Computed values

formula & system & method & remark & result \\
\hline
heavily doped GaP (F-43m) with 1.56% substitution of P by Se ([Se] = 3.9×10²⁰ cm⁻³) & neutral dopants arranged periodically, cell fixed to the undoped r2SCAN cell & r²SCAN & not checked against measurements & Δ_SOC(EF − EC) for the undoped host with rigid bands at the same electron concentration n 0.000 eV \\
ZnSe (F-43m) with 6.25% of the Se atoms replaced by P (1.4×10²¹ cm⁻³) & neutral dopants arranged periodically, cell fixed to the undoped r2SCAN cell & r²SCAN & not checked against measurements & Δ(E_VBM − EF) on switching on spin-orbit coupling for the pristine host in the rigid-band approximation (RBA) at the same p-type carrier density 0.102 eV \\
heavily doped AlAs (F-43m) with 1.56% substitution of Al by Mg ([Mg] = 3.4×10²⁰ cm⁻³) & neutral dopants arranged periodically, cell fixed to the undoped r2SCAN cell & r²SCAN & not checked against measurements & Δ(E_VBM − EF) on switching on spin-orbit coupling for the pristine host in the rigid-band approximation (RBA) at the same p-type carrier density 0.065 eV \\
Te-site-doped 2H-MoTe2 (P63/mmc) with an atomic ratio I/(Te + I) of 2.08% (5.4×10²⁰ cm⁻³) & layered bulk, ordered array of neutral dopants, undoped r2SCAN+rVV10 cell & r2SCAN on r2SCAN+rVV10 geometries & not checked against measurements & Δ_SOC(EF − EC) for the undoped host with rigid bands at the same electron concentration n -0.005 eV \\
Mo-site-doped 2H-MoTe2 (P63/mmc) with an atomic ratio Nb/(Mo + Nb) of 4.17% (5.4×10²⁰ cm⁻³) & layered bulk, ordered array of neutral dopants, undoped r2SCAN+rVV10 cell & r2SCAN on r2SCAN+rVV10 geometries & not checked against measurements & Δ(E_VBM − EF) on switching on spin-orbit coupling for the pristine host in the rigid-band approximation (RBA) at the same p-type carrier density -0.018 eV \\
heavily doped AlAs (F-43m) with 3.12% substitution of As by Ge ([Ge] = 6.8×10²⁰ cm⁻³) & neutral dopants arranged periodically, cell fixed to the undoped r2SCAN cell & r²SCAN & not checked against measurements & Δ(E_VBM − EF) on switching on spin-orbit coupling for the pristine host in the rigid-band approximation (RBA) at the same p-type carrier density 0.077 eV \\
BP (F-43m) with 6.25% of the P atoms replaced by Te (2.7×10²¹ cm⁻³) & neutral dopants arranged periodically, cell fixed to the undoped r2SCAN cell & r²SCAN & not checked against measurements & Δ_SOC(EF − EC) for the undoped host with rigid bands at the same electron concentration n 0.000 eV \\
2H-MoSe2 (P63/mmc) with Sb on 1% of the Se sites (3.2×10²⁰ cm⁻³) & bulk layered crystal, periodic array of neutral dopants, at the undoped r2SCAN+rVV10 lattice & r2SCAN on r2SCAN+rVV10 geometries & not checked against measurements & Δ(E_VBM − EF) on switching on spin-orbit coupling for the pristine host in the rigid-band approximation (RBA) at the same p-type carrier density 0.001 eV \\
heavily doped ZnTe (F-43m) with 1.56% substitution of Te by I ([I] = 2.8×10²⁰ cm⁻³) & periodic doping with neutral atoms, cell held at the pristine r2SCAN+rVV10 size and shape & r²SCAN & not checked against measurements & Δ_SOC(EF − EC) for the undoped host with rigid bands at the same electron concentration n -0.003 eV \\